Calculated properties

GGA-PBEsol predicts that the (11-20) surface of Ga2Al2SbAs3 (R3m) (10.4 Å film) has an EA of 4.35 eV.

r²SCAN predicts that a (110) slab of alpha-thorium silicate (12.6 Å thick layer) has an EA of 2.50 eV.

GGA-PBEsol gives a (111) slab of vacancy-ordered double perovskite rubidium hexachlorostannate (5.8 Å thick layer) an EA of 4.04 eV.

vdW-DF-cx predicts that the (11-20) surface of AgCuAl2O4 (P-6m2) (5.8 Å film) has an EA of 3.80 eV.

GGA-PBEsol gives the (001) surface of Sr2PdO3 (Immm) (6.4 Å film) an EA of 2.63 eV.

LDA predicts that a (001) slab of stolzite (lead tungstate) (8.7 Å thick layer) has an EA of 4.24 eV.

LDA gives a two-dimensional crystal of HfSnS<sub>4</sub> (C2/m, no. 12) (2 layers thick) an EA of 6.51 eV.

As measured, SiO2 (phase not stated) has an electron affinity of 0.9 eV. GGA-PBE predicts that a (0001) slab of low quartz (silica) (9.1 Å thick layer) has an EA of 4.20 eV.

GGA-PBEsol predicts that a (100) slab of beta-lithium gallate (10.8 Å thick layer) has an EA of 3.75 eV.

LDA gives a (110) slab of Sc<sub>2</sub>InN<sub>3</sub> (I4/mmm, no. 139) (9.1 Å thick layer) an EA of 3.29 eV.

PBE+D3(BJ) gives a (11-20) film of GaAl2Sb3 (about 9 Å thick ({110} on the underlying cubic axes)) an EA of 3.90 eV.

HSEsol gives the (11-20) surface of YAlO3 (R-3c) (10.6 Å film) an EA of 2.15 eV.

Experimentally, ZrO2 (phase not stated) has an electron affinity of 2.4 eV. GGA-PBEsol gives a (100) slab of t-zirconia (9.1 Å thick layer) an EA of 2.28 eV.

LAK predicts that a (100) slab of rutile germanium dioxide (P4<sub>2</sub>/mnm, no. 136) (11.2 Å thick layer) has an EA of 6.29 eV.

rev-vdW-DF2 predicts that a sheet of GeC (P-6m2) (3 layers) has an EA of 3.65 eV.

GGA-PBEsol predicts that a (11-20) slab of ordered AlAs<sub>0.5</sub>Sb<sub>0.5</sub> (R3m, no. 160) (8.5 Å thick layer) has an EA of 4.13 eV.

LDA predicts that a two-dimensional crystal of ZrSn<sub>3</sub>S<sub>8</sub> (P2/m, no. 10) (2 layers thick) has an EA of 6.17 eV.

GGA-PBEsol gives the (010) surface of Mg2SiO4 (Pbam) (4.4 Å film) an EA of 2.36 eV.

As measured, Ga2O3 (β) has an electron affinity of 4 eV (bulk). LDA predicts that the (0001) surface of alpha-Ga2O3 (R-3c) (6.8 Å film) has an EA of 4.64 eV.

r²SCAN gives a (11-20) slab of ordered AlP<sub>0.5</sub>As<sub>0.5</sub> (R3m, no. 160) (5.9 Å thick layer) an EA of 5.02 eV.

r²SCAN+D3(BJ) predicts that a (010) slab of ordered Ga<sub>1.5</sub>Al<sub>0.5</sub>NP (Cm, no. 8) (7.0 Å thick layer) has an EA of 3.61 eV.

GGA-PBE predicts that a (110) slab of lead selenide (~15 Å thick, outermost Pb replaced by Sn) has an EA of 4.41 eV.

r²SCAN gives a (010) slab of Ga<sub>2</sub>AlN<sub>3</sub> (Imm2, no. 44) (9.5 Å thick layer) an EA of 3.69 eV.

HSE06 predicts that a two-dimensional crystal of WMo<sub>2</sub>S<sub>6</sub> (Cm, no. 8) (2 layers thick) (remark: doubtful) has an EA of 4.11 eV.

HSE06 gives a sheet of SbBr3 (C2/m) (2 layers) an EA of 4.11 eV.

Measurements on PbS (Fm-3m) find an electron affinity of 4.6 eV (300 K). HSE06@PBE gives a (110) slab of galena (lead sulfide) (4.2 Å thick layer) an EA of 2.89 eV.

r²SCAN predicts that the (11-20) surface of Al3PAs2 (P3m1) (9.9 Å film) has an EA of 4.48 eV.

GGA-PBEsol gives a (11-20) slab of ordered In<sub>0.5</sub>Ga<sub>0.5</sub>Sb (P3m1, no. 156) (8.9 Å thick layer) an EA of 3.88 eV.

Experimentally, GaN (P63mc) has an electron affinity of 4.1 eV (n-type). WC gives the (001) surface of rock-salt GaN (Fm-3m) (12.8 Å film) an EA of 4.71 eV.

revPBE predicts that a (11-20) slab of GeSi<sub>3</sub>C<sub>3</sub>Sn (P3m1, no. 156) (8.3 Å thick layer) has an EA of 4.06 eV.

HSE06 predicts that a two-dimensional crystal of GST124 (R3m, no. 160) (2 layers thick) (remark: doubtful) has an EA of 5.33 eV.

r²SCAN gives a two-dimensional crystal of hafnium trisulfide (P2<sub>1</sub>/m, no. 11) (1 ML) an EA of 4.74 eV.